## mitrofanovite Pt3Te4 (space group R-3m), Re substituting for Pt (next to 3 Pt and 3 Te), 1 in 12
optB88-vdW results
density of states within about 0.4 eV of the Fermi level: 0.377 states/eV per atom

## SnSi₅C₂Ge₄ (space group P1), neutral missing Ge atom (v_Ge) (site 2 of 4), 24-atom simulation cell
PBEsol results
density of states within about 0.4 eV of the Fermi level: 0.230 states/eV per atom

## NaLiFe₂P₂ (space group P4mm), substitutional Sb impurity at the P site (Sb_P) (site 2 of 2), 1 of 8 replaced
r2SCAN+SOC results
density of states within about 0.4 eV of the Fermi level: 0.551 states/eV per atom

## SnSi₆C₄Ge₃ (space group P1)
LDA results
density of states within about 0.4 eV of the Fermi level: 0.145 states/eV per atom